Relaxed structures from a DFT study of Bi on As's site at the Ga core of the Frank partial of vacancy type in GaAs (F-43m)

They can include metastable forms and reference structures, such as a clean host or a free molecule. Learned potentials proposed many of the starting structures, and made any amorphous part.

The defect in the dipole's cell (As307BiGa308, charge -2), relaxed in r2SCAN:
616
Lattice="21.3215 -21.2769 -1.8854 20.0624 21.2769 1.9412 0 0 16.0337" pbc="T T T"
As 23.978 -11.875 0.049
Ga 26.299 -11.039 0.028
As 26.296 -8.578 0.031
Ga 28.543 -7.605 0.006
As 33.077 -7.465 0.031
Ga 7.865 -6.634 0.044
Ga 35.289 -6.293 0.035
As 28.516 -5.196 0.021
Ga 24.009 -4.539 0.039
As 7.911 -4.169 0.036
Ga 30.565 -3.869 0.028
As 35.3 -3.782 0.029
Ga 10.276 -3.612 -0.037
Ga 3.357 -2.959 0.029
As 24.083 -2.105 0.037
Ga 26.35 -1.228 0.016
As 3.501 -0.475 0.042
As 37.754 -0.353 0.022
As 19.106 -18.332 0.089
Ga 21.497 -17.578 0.091
As 21.589 -15.114 0.071
Ga 23.95 -14.341 0.06
Ga 16.947 -14.099 0.075
As 17.004 -11.634 0.068
Ga 19.352 -10.947 0.063
Ga 12.43 -10.401 0.075
As 19.382 -8.497 0.06
As 12.447 -7.95 0.086
Ga 21.706 -7.754 0.051
Ga 14.814 -7.389 0.056
As 21.709 -5.309 0.051
As 14.845 -4.96 0.057
Ga 17.189 -4.326 0.064
Ga 37.644 -2.856 0.053
As 17.235 -1.908 0.087
Ga 29.531 -1.693 0.056
Ga 19.548 -1.173 0.067
Ga 12.685 -0.599 0.088
Ga 14.941 2.117 0.21
As 12.587 1.735 0.856
Ga 9.483 7.566 1.802
As 7.371 6.176 1.935
As 14.086 7.653 1.924
As 9.543 10.026 1.877
As 16.309 11.019 1.949
Ga 11.692 11.329 1.911
Ga 27.472 -14.298 2.033
As 27.483 -11.793 2.038
Ga 29.693 -10.629 2.016
As 29.752 -8.173 2.032
Ga 25.159 -7.761 2.039
Ga 31.881 -6.831 2.043
As 25.154 -5.308 2.041
Ga 27.414 -4.378 2.026
As 31.858 -4.351 2.038
As 4.499 -3.845 2.033
Ga 6.886 -3.175 2.049
Ga 34.044 -3.148 2.049
As 27.714 -1.944 2.029
Ga 22.98 -1.247 2.047
As 7.155 -0.678 2.039
Bi 34.016 -0.349 2.042
Ga 4.815 0.308 2.027
Ga 38.957 0.462 2.049
Ga 31.697 1.108 2.03
As 22.98 1.18 2.045
Ga 25.288 1.953 2.034
As 4.976 2.81 2.005
As 32.133 3.54 2.02
Ga 7.388 3.602 2.007
Ga 34.544 4.018 2.023
As 25.297 4.36 2.025
As 18.532 4.521 2.046
Ga 27.643 4.926 2.021
Ga 20.818 5.301 2.028
As 34.652 6.513 2.012
As 27.721 7.36 2.006
As 20.842 7.741 1.996
Ga 30.098 7.871 2.008
Ga 23.155 8.478 1.999
Ga 16.328 8.577 1.967
As 30.124 10.322 1.999
As 23.187 10.921 1.984
Ga 25.526 11.604 1.989
Ga 18.61 11.863 1.966
As 25.563 14.05 1.978
As 18.64 14.321 1.956
Ga 20.978 15.103 1.968
As 21.048 17.562 1.959
As 22.683 -18.407 2.098
Ga 17.954 -17.471 2.099
As 25.127 -15.154 2.066
As 18.073 -14.996 2.081
Ga 20.435 -14.27 2.077
As 20.488 -11.807 2.067
As 13.549 -11.332 2.068
Ga 22.826 -11.043 2.055
Ga 15.902 -10.713 2.072
As 22.848 -8.584 2.053
As 15.924 -8.264 2.072
As 8.958 -7.571 2.052
Ga 18.271 -7.62 2.065
Ga 11.307 -6.965 2.059
As 18.293 -5.184 2.069
As 11.324 -4.488 2.061
Ga 20.607 -4.454 2.058
Ga 13.731 -4.114 2.063
As 20.677 -2.017 2.061
As 13.698 -1.722 2.069
Ga 16.071 -1.073 2.078
As 16.245 1.318 2.089
Ga 18.511 2.092 2.06
Ga 13.978 5.255 2.128
As 11.559 4.751 2.513
As 12.737 1.492 3.377
As 10.853 6.881 3.682
Ga 12.896 8.277 3.912
As 12.896 10.711 3.926
As 15.154 14.24 3.945
As 17.508 17.599 3.948
As 19.971 20.878 3.946
Ga 26.288 -11.039 4.044
As 26.289 -8.577 4.046
As 12.449 -7.936 4.041
Ga 28.521 -7.575 4.032
As 33.082 -7.478 4.049
As 28.502 -5.175 4.04
Ga 24.012 -4.54 4.049
Ga 30.561 -3.867 4.045
Ga 3.353 -2.962 4.029
Ga 29.527 -1.69 4.009
As 3.497 -0.48 4
Ga 1.165 0.395 3.995
Ga 21.851 2.018 4.05
Ga 15.025 2.117 4.024
As 8.558 2.608 4.04
Ga 3.757 3.644 3.99
As 28.727 4.118 4.05
As 21.91 4.452 4.039
Ga 31.11 4.509 4.049
Ga 24.216 5.191 4.045
Ga 17.421 5.342 4.048
As 31.205 6.959 4.023
Ga 33.574 7.485 4.017
As 24.269 7.621 4.003
As 17.434 7.776 3.991
Ga 26.607 8.276 3.989
Ga 19.727 8.583 4.001
As 26.641 10.709 3.987
As 19.746 11.032 3.978
Ga 29.014 11.251 3.998
Ga 15.135 11.763 3.954
Ga 22.071 11.793 3.985
As 22.119 14.248 3.975
Ga 24.47 14.964 3.984
Ga 17.466 15.126 3.958
Ga 19.874 18.401 3.956
As 19.117 -18.34 4.104
Ga 21.503 -17.582 4.105
As 21.589 -15.117 4.084
Ga 23.949 -14.345 4.074
Ga 16.949 -14.099 4.083
As 23.971 -11.877 4.062
As 17.006 -11.635 4.074
Ga 19.353 -10.946 4.071
Ga 12.436 -10.388 4.057
As 19.383 -8.497 4.068
Ga 21.708 -7.755 4.059
Ga 14.813 -7.368 4.082
Ga 7.864 -6.645 4.06
Ga 35.291 -6.297 4.077
As 21.712 -5.31 4.06
As 14.836 -4.934 4.091
Ga 17.185 -4.323 4.074
As 7.904 -4.183 4.064
As 35.3 -3.785 4.072
Ga 37.644 -2.857 4.066
As 24.084 -2.107 4.053
As 17.236 -1.905 4.063
Ga 19.547 -1.166 4.054
Ga 26.354 -1.238 4.053
Ga 12.693 -0.792 4.127
As 37.755 -0.354 4.078
Ga 8.24 0.104 4.147
As 30.488 0.522 4.069
As 26.378 1.147 4.052
As 19.553 1.264 4.09
As 35.637 3.083 4.055
As 15.16 4.509 4.092
Ga 10.271 -3.651 4.165
Ga 35.445 0.566 4.16
Ga 11.037 3.103 4.24
As 10.342 -1.239 4.807
Ga 28.578 1.834 4.83
Ga 9.564 7.337 5.798
As 9.605 9.885 5.841
As 7.355 6.143 5.903
As 13.994 7.531 5.948
Ga 11.693 11.309 5.932
Ga 27.506 -14.315 6.049
As 27.497 -11.804 6.037
Ga 29.724 -10.662 5.962
As 29.779 -8.182 6.009
Ga 31.897 -6.78 6.04
Ga 27.413 -4.371 6.049
As 31.899 -4.264 6.045
As 4.47 -3.856 6.04
As 27.743 -1.943 6.047
Ga 4.671 0.33 6.026
Ga 31.941 0.894 6.04
Ga 25.21 1.912 6.046
As 4.956 2.814 5.995
As 32.158 3.431 6.027
Ga 7.381 3.597 6.016
Ga 34.53 4.047 6.046
As 25.337 4.341 6.032
Ga 27.665 5.066 6.029
Ga 20.801 5.291 6.044
As 34.65 6.529 6.03
As 27.706 7.463 6.015
As 20.853 7.733 6
Ga 30.1 7.897 6.021
Ga 16.246 8.514 5.988
Ga 23.164 8.479 6.005
As 30.13 10.345 6.01
As 23.188 10.919 5.991
As 16.286 10.977 5.967
Ga 25.53 11.585 5.997
Ga 18.59 11.842 5.979
As 25.564 14.035 5.99
As 18.629 14.306 5.966
Ga 20.969 15.095 5.974
As 21.043 17.557 5.963
As 22.698 -18.407 6.113
Ga 17.941 -17.485 6.102
As 25.144 -15.153 6.077
As 18.064 -15.005 6.089
Ga 20.427 -14.274 6.084
As 20.484 -11.81 6.076
As 13.537 -11.307 6.077
Ga 22.822 -11.043 6.066
Ga 15.9 -10.725 6.078
As 22.846 -8.583 6.064
As 15.926 -8.283 6.074
Ga 25.156 -7.757 6.052
As 8.973 -7.577 6.065
Ga 18.269 -7.625 6.073
Ga 11.357 -7.09 6.073
As 25.153 -5.305 6.054
As 18.289 -5.191 6.075
As 11.407 -4.667 6.079
Ga 20.603 -4.46 6.064
Ga 13.741 -4.01 6.097
Ga 6.836 -3.172 6.055
Ga 34.079 -2.952 6.056
As 20.648 -2.026 6.066
As 13.846 -1.569 6.136
Ga 22.956 -1.258 6.055
Ga 16.192 -1.032 6.084
As 6.919 -0.654 6.077
As 34.138 -0.321 6.09
Ga 38.995 0.451 6.074
As 22.93 1.169 6.054
As 16.046 1.37 6.128
Ga 18.377 2.108 6.078
As 18.503 4.533 6.072
Ga 13.884 5.082 6.079
As 12.103 3.441 6.381
As 10.367 -1.188 7.339
Ga 28.598 1.835 7.295
As 10.71 6.884 7.856
Ga 12.823 8.218 7.943
As 12.884 10.672 7.942
Ga 26.3 -11.038 8.047
As 26.299 -8.578 8.049
Ga 28.547 -7.604 8.028
As 28.523 -5.195 8.04
Ga 10.277 -3.612 7.979
Ga 3.359 -2.96 8.046
Ga 26.355 -1.232 8.042
Ga 8.303 0.213 7.972
Ga 1.178 0.395 8.04
As 30.536 0.515 8.037
As 26.383 1.151 8.04
As 8.596 2.82 8.032
As 35.622 3.056 8.042
Ga 3.779 3.645 8.004
As 28.732 4.133 8.018
As 21.917 4.45 8.042
Ga 31.123 4.487 8.02
Ga 24.221 5.19 8.019
As 31.208 6.945 8.018
Ga 33.568 7.507 8.026
As 24.265 7.62 8.015
As 17.445 7.775 7.988
Ga 26.603 8.277 8.034
Ga 19.736 8.58 7.995
As 26.637 10.708 8.013
As 19.749 11.028 7.983
Ga 29.009 11.25 8.014
Ga 15.116 11.752 7.967
Ga 22.071 11.79 7.991
As 15.158 14.231 7.969
As 22.111 14.243 7.981
Ga 24.46 14.955 7.987
Ga 17.469 15.129 7.969
As 17.512 17.601 7.96
Ga 19.883 18.401 7.969
As 20.017 20.877 7.966
As 19.111 -18.341 8.106
Ga 21.499 -17.579 8.108
As 21.588 -15.115 8.087
Ga 23.949 -14.341 8.077
Ga 16.949 -14.097 8.092
As 23.978 -11.875 8.066
As 17.005 -11.632 8.085
Ga 19.352 -10.946 8.08
Ga 12.428 -10.397 8.092
As 19.382 -8.497 8.077
As 12.446 -7.947 8.102
Ga 21.706 -7.754 8.068
Ga 14.814 -7.388 8.073
As 33.075 -7.446 8.052
Ga 7.865 -6.633 8.06
Ga 35.278 -6.259 8.073
As 21.709 -5.309 8.069
As 14.845 -4.959 8.074
Ga 24.009 -4.539 8.058
Ga 17.188 -4.326 8.081
As 7.911 -4.168 8.052
Ga 30.569 -3.864 8.051
As 35.291 -3.733 8.068
Ga 37.645 -2.845 8.074
As 24.085 -2.105 8.055
As 17.235 -1.908 8.103
Ga 29.542 -1.687 8.055
Ga 19.547 -1.173 8.084
Ga 12.686 -0.6 8.104
As 3.508 -0.476 8.062
As 37.717 -0.347 8.067
Ga 35.363 0.523 8.085
As 19.556 1.257 8.052
Ga 21.85 2.017 8.057
Ga 10.685 4.388 8.13
As 15.103 4.521 8.119
Ga 17.377 5.345 8.081
Ga 14.942 2.117 8.227
As 12.588 1.735 8.871
Ga 9.483 7.571 9.821
As 14.088 7.651 9.944
As 9.543 10.031 9.895
Ga 11.689 11.341 9.934
Ga 29.695 -10.618 10.034
As 29.769 -8.157 10.049
Ga 27.418 -4.377 10.043
As 4.502 -3.845 10.05
As 27.727 -1.945 10.046
Ga 4.822 0.308 10.043
Ga 31.877 1.002 10.048
As 4.978 2.81 10.022
As 32.16 3.485 10.037
Ga 7.389 3.603 10.025
Ga 34.545 4.043 10.039
As 25.297 4.359 10.041
Ga 27.641 4.936 10.038
Ga 20.817 5.302 10.044
As 7.372 6.178 9.953
As 34.652 6.529 10.028
As 27.72 7.367 10.022
As 20.842 7.741 10.012
Ga 30.1 7.866 10.024
Ga 23.154 8.48 10.015
Ga 16.331 8.574 9.987
As 30.124 10.32 10.016
As 23.187 10.922 10
As 16.313 11.015 9.972
Ga 25.525 11.606 10.006
Ga 18.612 11.862 9.985
As 25.563 14.051 9.994
As 18.643 14.319 9.975
Ga 20.981 15.101 9.985
As 21.051 17.56 9.976
As 22.687 -18.408 10.113
Ga 17.943 -17.487 10.108
As 25.128 -15.153 10.082
As 18.067 -15.007 10.096
Ga 20.431 -14.275 10.093
Ga 27.473 -14.295 10.05
As 20.486 -11.811 10.083
As 27.486 -11.789 10.055
As 13.547 -11.327 10.085
Ga 22.825 -11.044 10.072
Ga 15.901 -10.712 10.088
As 22.848 -8.585 10.069
As 15.924 -8.264 10.089
Ga 25.159 -7.761 10.056
As 8.958 -7.57 10.068
Ga 18.271 -7.62 10.082
Ga 11.306 -6.964 10.076
Ga 31.895 -6.775 10.061
As 25.156 -5.308 10.058
As 18.293 -5.184 10.085
As 11.323 -4.488 10.078
Ga 20.606 -4.454 10.075
As 31.901 -4.267 10.054
Ga 13.73 -4.114 10.08
Ga 6.888 -3.175 10.066
Ga 34.061 -2.93 10.065
As 20.677 -2.017 10.077
As 13.698 -1.722 10.085
Ga 22.98 -1.247 10.064
Ga 16.07 -1.074 10.095
As 7.161 -0.677 10.056
As 34.068 -0.297 10.057
Ga 38.959 0.453 10.066
As 22.974 1.181 10.061
As 16.244 1.317 10.106
Ga 25.281 1.951 10.05
Ga 18.509 2.091 10.077
As 18.532 4.52 10.061
Ga 13.978 5.255 10.147
As 11.559 4.752 10.531
As 12.737 1.492 11.393
As 10.853 6.883 11.699
Ga 12.895 8.28 11.929
As 12.895 10.715 11.943
Ga 28.525 -7.575 12.044
Ga 3.356 -2.963 12.045
Ga 29.54 -1.685 12.044
As 3.504 -0.48 12.015
Ga 1.175 0.394 12.005
Ga 35.362 0.524 12.03
Ga 15.025 2.115 12.041
As 35.622 3.058 12.044
Ga 3.758 3.645 12.007
As 31.208 6.943 12.033
Ga 33.572 7.493 12.032
As 24.267 7.622 12.019
As 17.437 7.771 12.009
Ga 26.605 8.28 12.005
Ga 19.729 8.581 12.018
As 26.64 10.711 12.004
As 19.749 11.03 11.995
Ga 29.014 11.253 12.013
Ga 15.134 11.768 11.971
Ga 22.073 11.792 12.003
As 15.154 14.249 11.962
As 22.122 14.247 11.992
Ga 24.473 14.964 12.001
Ga 17.469 15.129 11.975
As 17.509 17.6 11.965
Ga 19.876 18.399 11.973
As 19.975 20.875 11.963
As 19.117 -18.34 12.113
Ga 21.503 -17.582 12.118
As 21.589 -15.117 12.099
Ga 23.949 -14.345 12.089
Ga 16.949 -14.099 12.096
As 23.972 -11.877 12.078
As 17.006 -11.635 12.089
Ga 26.289 -11.039 12.059
Ga 19.353 -10.946 12.087
Ga 12.436 -10.388 12.075
As 26.291 -8.576 12.062
As 19.383 -8.497 12.084
As 12.448 -7.936 12.059
Ga 21.708 -7.755 12.075
As 33.081 -7.46 12.063
Ga 14.813 -7.368 12.099
Ga 7.864 -6.645 12.077
Ga 35.281 -6.263 12.074
As 21.712 -5.31 12.076
As 28.509 -5.175 12.054
As 14.836 -4.934 12.108
Ga 24.012 -4.54 12.064
Ga 17.185 -4.323 12.091
As 7.904 -4.183 12.081
Ga 30.566 -3.863 12.055
As 35.291 -3.735 12.065
Ga 37.644 -2.846 12.078
As 24.087 -2.107 12.069
As 17.235 -1.905 12.08
Ga 19.546 -1.167 12.071
Ga 26.359 -1.241 12.061
Ga 12.693 -0.791 12.144
As 37.717 -0.347 12.068
As 30.537 0.514 12.059
As 26.383 1.144 12.058
As 19.549 1.263 12.107
Ga 21.846 2.019 12.065
As 8.558 2.608 12.058
As 28.733 4.127 12.056
As 15.161 4.507 12.109
As 21.908 4.453 12.055
Ga 31.123 4.485 12.053
Ga 24.214 5.192 12.059
Ga 17.422 5.338 12.066
Ga 10.27 -3.65 12.183
Ga 8.241 0.104 12.165
Ga 11.037 3.103 12.257
As 10.342 -1.239 12.825
Ga 28.597 1.833 12.796
Ga 9.563 7.339 13.814
As 7.355 6.144 13.92
As 9.605 9.89 13.857
Ga 11.689 11.32 13.944
Ga 29.724 -10.662 13.979
As 29.779 -8.182 14.024
As 34.137 -0.322 14.025
Ga 4.671 0.33 14.043
As 4.956 2.815 14.012
As 32.157 3.431 14.049
Ga 7.381 3.598 14.033
Ga 34.53 4.047 14.038
As 25.336 4.342 14.043
Ga 27.665 5.066 14.039
As 34.65 6.529 14.036
As 13.995 7.53 13.962
As 27.706 7.463 14.028
As 20.854 7.732 14.018
Ga 30.1 7.897 14.026
Ga 16.247 8.51 14.002
Ga 23.164 8.479 14.023
As 30.13 10.345 14.022
As 23.188 10.919 14.009
As 16.289 10.972 13.978
Ga 25.531 11.585 14.015
Ga 18.592 11.841 13.994
As 25.564 14.035 14.008
As 18.632 14.304 13.981
Ga 20.971 15.094 13.99
As 21.045 17.555 13.979
As 22.694 -18.406 14.128
Ga 17.952 -17.469 14.11
As 25.143 -15.153 14.093
As 18.07 -14.994 14.104
Ga 20.431 -14.269 14.1
Ga 27.505 -14.316 14.065
As 20.486 -11.806 14.092
As 27.496 -11.805 14.053
As 13.539 -11.313 14.093
Ga 22.824 -11.04 14.082
Ga 15.9 -10.726 14.094
As 22.847 -8.581 14.079
As 15.926 -8.284 14.091
Ga 25.156 -7.756 14.067
As 8.973 -7.578 14.082
Ga 18.269 -7.625 14.09
Ga 11.357 -7.091 14.091
Ga 31.897 -6.78 14.06
As 25.154 -5.305 14.068
As 18.289 -5.191 14.092
As 11.407 -4.668 14.097
Ga 20.602 -4.46 14.081
Ga 27.413 -4.371 14.06
As 31.899 -4.264 14.06
Ga 13.74 -4.01 14.114
As 4.47 -3.856 14.057
Ga 6.836 -3.172 14.073
Ga 34.078 -2.953 14.07
As 20.648 -2.026 14.082
As 27.744 -1.943 14.064
Ga 22.956 -1.258 14.07
Ga 16.192 -1.032 14.101
As 6.919 -0.654 14.095
Ga 38.995 0.451 14.062
Ga 31.941 0.894 14.059
As 22.93 1.169 14.065
As 16.046 1.369 14.146
Ga 25.209 1.912 14.051
Ga 18.376 2.107 14.096
As 18.504 4.532 14.09
Ga 13.885 5.081 14.094
Ga 20.802 5.29 14.061
As 13.845 -1.569 14.153
As 12.104 3.44 14.397
Ga 28.579 1.836 15.261
As 10.366 -1.188 15.357
As 10.71 6.882 15.869
As 12.884 10.672 15.949
Ga 8.301 0.213 15.991
As 30.486 0.522 16.027
Ga 35.443 0.565 15.956
As 26.378 1.155 16.046
As 8.596 2.82 16.048
As 35.637 3.082 16.031
Ga 3.777 3.645 16.02
As 28.726 4.125 16.024
Ga 31.111 4.511 16.023
Ga 24.222 5.189 16.033
As 31.204 6.961 16.028
Ga 33.571 7.499 16.041
As 24.267 7.619 16.032
As 17.445 7.775 16.004
Ga 12.822 8.218 15.954
Ga 19.736 8.58 16.012
As 26.637 10.705 16.03
As 19.749 11.028 16
Ga 29.009 11.249 16.029
Ga 15.116 11.752 15.97
Ga 22.072 11.789 16.009
As 15.159 14.231 15.956
As 22.111 14.243 15.999
Ga 24.46 14.955 16.005
Ga 17.469 15.129 15.979
As 17.512 17.601 15.97
Ga 19.883 18.401 15.982
As 20.017 20.877 15.965
Ga 1.169 0.397 16.051
As 19.559 1.257 16.069
Ga 21.855 2.016 16.073
Ga 10.685 4.386 16.145
As 21.918 4.449 16.059
As 15.104 4.521 16.135
Ga 17.378 5.345 16.098
Ga 26.606 8.273 16.051
